Q: What does r2SCAN+rVV10 give for Y7Te8I5 in Imm2, #44?
A: The average volume per atom is 37.4 A^3/atom.

Task: estimate the HSE06 result for Ca4MgHgP4 in Cm, #8.
Answer: average volume per atom 23.6 A^3/atom

Task: estimate the r2SCAN+U result for NiFe2O4 in Ima2, #46.
Answer: crystal density 5.16 g/cc and energy relative to the most stable decomposition products 121 meV atom⁻¹
In experiments on NiFe2O4 (inverse spinel, Fd-3m), the density is 5.26 g/cm³.

Task: estimate the PBEsol+DMFT at 600 K, paramagnetic result for LaMn3V4O12 in Im-3, #204 (double counting: following, kelvin: 600).
Answer: DMFT gap in the paramagnetic phase 0.2 eV, maximum single-axis long-lived local moment of the paramagnetic phase from DMFT 4.0 Bohr magnetons and largest DMFT instantaneous on-site magnetic moment (z component) 4.02 Bohr magnetons

Q: What does PBE give for Ca2PdSn in Fm-3m, #225?
A: The net magnetic moment μ is 0.00 μB per atom.

Q: What does r2SCAN give for Cs2LuAlO4 in Pca21?
A: The crystal density is 5.61 g/cc, the energy relative to the most stable decomposition products is 20 meV atom⁻¹ and the cohesive energy is 5.38 eV atom⁻¹.

Task: estimate the PBEsol+DMFT at 600 K result for KLa2NiO5 in P21/c, #14 (double counting: following, kelvin: 600).
Answer: magnetic-ion contribution to the states at the poorer edge of that gap 31 %

Task: estimate the r2SCAN result for AgCuFeF6 in C2, #5.
Answer: crystal density 4.61 g/cc and cohesive energy 3.86 eV atom⁻¹